Crystal	Method	Remark	Segregation energy from the same defect in bulk RuAl (negative if bound) [eV]
diffusion of the pair of substitutional Cu and a vacancy on Ru sites along the Σ5 (310)[001] symmetric tilt grain boundary in CsCl-type RuAl	r2SCAN meta-GGA	not checked against measurements; may depend on the cell's width	-0.73